Computed values

Calculations on a two-atom system of uncharged Be and Si in free space (lowest state found, referenced to the free atoms) with scalar-relativistic ωB97M-V (remark: not checked against measurements) yield a pair potential V(r) at r = 0.6 Å of 111.3 eV, a pair potential V(r) at r = 0.7 Å of 68.76 eV, a pair potential V(r) at r = 0.8 Å of 45.08 eV, a pair potential V(r) at r = 0.9 Å of 31.00 eV, a pair potential V(r) at r = 1 Å of 21.94 eV and a pair potential V(r) at r = 1.1 Å of 15.69 eV.